First-principles data

HfTaSi2O8 in #12, -0.75% isotropic strain within the (100) plane
functional: PBE+D3(BJ)
remark: doubtful
electronic DOS in a window of about ±0.4 eV centered on the Fermi energy: 0.085 states/eV per atom

elemental iron in #139
functional: AM05
electronic DOS in a window of about ±0.4 eV centered on the Fermi energy: 1.390 states/eV per atom
largest atomic spin magnetic moment: 1.165 μB
experiment: Fe (fcc, Fm-3m): ordered moment = 0.7 μB (for Fe, metastable fcc phase)

Chevrel-phase BaMo6S8, -1.5% isotropic strain within the (0001) plane
functional: TPSS
electronic DOS in a window of about ±0.4 eV centered on the Fermi energy: 0.487 states/eV per atom

VZrTi2Si8 in #38
functional: DFT (LDA)
electronic DOS in a window of about ±0.4 eV centered on the Fermi energy: 0.390 states/eV per atom

NbW3Se8 in #25
functional: r2SCAN+rVV10
remark: doubtful
electronic DOS in a window of about ±0.4 eV centered on the Fermi energy: 0.247 states/eV per atom

delta3-molybdenum mononitride, +2% isotropic strain within the (0001) plane
functional: DFT (LDA)
remark: doubtful: the average over energy may be far from the value at the Fermi level itself, and can even change the other way
electronic DOS in a window of about ±0.4 eV centered on the Fermi energy: 0.396 states/eV per atom

TaSTe in #216, in the ReSTe lattice
functional: DFT (r2SCAN)
remark: doubtful
electronic DOS in a window of about ±0.4 eV centered on the Fermi energy: 0.637 states/eV per atom

NbTi3O8 in C2/m, +1.2% biaxial strain in the (001) plane
functional: LAK
remark: doubtful
electronic DOS in a window of about ±0.4 eV centered on the Fermi energy: 0.360 states/eV per atom

In5Ga2Sb7 in #160
functional: AM05
remark: doubtful
electronic DOS in a window of about ±0.4 eV centered on the Fermi energy: 0.049 states/eV per atom

ordered W0.5Mo0.5Ge0.25Si1.75 in #99
functional: WC
electronic DOS in a window of about ±0.4 eV centered on the Fermi energy: 0.130 states/eV per atom

NbWS4 in #164
functional: SCAN
remark: doubtful
electronic DOS in a window of about ±0.4 eV centered on the Fermi energy: 0.340 states/eV per atom

Cu4Zn4AsP3 in P-43m, +3% biaxial strain in the (001) plane
functional: DFT (LDA)
electronic DOS in a window of about ±0.4 eV centered on the Fermi energy: 0.109 states/eV per atom
mean in-plane normal stress in the tension-positive convention: 2.649 GPa

WNbAl10 in #149, uniaxially strained by -2% along [0001]
functional: vdW-DF
remark: doubtful
electronic DOS in a window of about ±0.4 eV centered on the Fermi energy: 0.295 states/eV per atom

Nb3AlC2 in P63/mmc
functional: SCAN
electronic DOS in a window of about ±0.4 eV centered on the Fermi energy: 0.269 states/eV per atom

CsW2N6 in #227
functional: PW91
electronic DOS in a window of about ±0.4 eV centered on the Fermi energy: 1.008 states/eV per atom

Mg3Ag13 in #99, -3% biaxial (001) strain at constant perpendicular cell length
functional: DFT (PBEsol)
electronic DOS in a window of about ±0.4 eV centered on the Fermi energy: 0.247 states/eV per atom
mean in-plane normal stress in the tension-positive convention: -7.781 GPa

TiSn3S4Se4 in #12, uniaxially strained by +1.2% along [001]
functional: DFT (PBEsol)
electronic DOS in a window of about ±0.4 eV centered on the Fermi energy: 0.313 states/eV per atom
strain energy: 0.516 meV per atom
uniaxial stress (tension positive): 0.782 GPa

HfSi2C2Sn in P3m1
functional: DFT (PBEsol)
electronic DOS in a window of about ±0.4 eV centered on the Fermi energy: 0.324 states/eV per atom

Ag3Co3Sn2 in #160, spin-paired calculation
functional: DFT (PBEsol)
electronic DOS in a window of about ±0.4 eV centered on the Fermi energy: 1.044 states/eV per atom

HgLiTe in Pnma
functional: DFT (LDA)
electronic DOS in a window of about ±0.4 eV centered on the Fermi energy: 0.283 states/eV per atom

HfZr4TiN6 in #8
functional: DFT (r2SCAN)
electronic DOS in a window of about ±0.4 eV centered on the Fermi energy: 0.282 states/eV per atom

RuFe2Pt in #123, uniaxially strained by +1.6% along [110]
functional: WC
electronic DOS in a window of about ±0.4 eV centered on the Fermi energy: 0.988 states/eV per atom
largest atomic spin magnetic moment: 2.573 μB

HfTaC2 in Cm
functional: DFT (r2SCAN)
electronic DOS in a window of about ±0.4 eV centered on the Fermi energy: 0.241 states/eV per atom

W2TiIrO8 in #35
functional: PW91
electronic DOS in a window of about ±0.4 eV centered on the Fermi energy: 0.386 states/eV per atom

Ru3O4 in #141, in the Fe3O4 lattice
functional: DFT (PBEsol)
electronic DOS in a window of about ±0.4 eV centered on the Fermi energy: 0.964 states/eV per atom
spin polarisation near the Fermi level: -11.09 %
largest atomic spin magnetic moment: 0.267 μB

WTi2VS8 in #35, +2.4% isotropic strain within the (001) plane
functional: DFT (r2SCAN)
electronic DOS in a window of about ±0.4 eV centered on the Fermi energy: 0.590 states/eV per atom
strain energy: 12.28 meV per atom
mean in-plane normal stress in the tension-positive convention: 4.283 GPa

LaOs4Sb12 in #204
functional: AM05
electronic DOS in a window of about ±0.4 eV centered on the Fermi energy: 0.324 states/eV per atom

WCoSi in #38, uniaxially strained by -1.6% along [010]
functional: DFT (PBEsol)
electronic DOS in a window of about ±0.4 eV centered on the Fermi energy: 0.595 states/eV per atom

Nb3ReS4Se4 in #156, -1% isotropic strain within the (0001) plane
functional: r2SCAN+D3(BJ)
electronic DOS in a window of about ±0.4 eV centered on the Fermi energy: 0.644 states/eV per atom
strain energy: 3.185 meV per atom
mean in-plane normal stress in the tension-positive convention: -2.385 GPa

Ni2Co3AgAl6 in P-3m1
functional: revPBE
electronic DOS in a window of about ±0.4 eV centered on the Fermi energy: 0.618 states/eV per atom

spinel MgTi2O4, +2% biaxial (001) strain at constant perpendicular cell length
functional: DFT (PBEsol)
electronic DOS in a window of about ±0.4 eV centered on the Fermi energy: 0.609 states/eV per atom
spin polarisation near the Fermi level: 10.78 %
largest atomic spin magnetic moment: 0.174 μB

TiNb5N6 in #65
functional: WC
electronic DOS in a window of about ±0.4 eV centered on the Fermi energy: 0.471 states/eV per atom